First-principles data

compound	case	functional	remark	band position (harmonic approximation) [cm-1]
amorphous SiO$_2$ with a surface OH density of 4.1 nm⁻²	band of the bend of OH bonded to Si (the highest in wavenumber of 3 such; one mode per cell) at the reacting site before the step O-H* + Si(nPr)(OMe)3 → O-Si(nPr)(OMe)2* + MeOH, 1.5 nm² cell	rev-vdW-DF2	such values missed their lab check in r2SCAN+rVV10; one small patch, and a learned potential made the glass	1121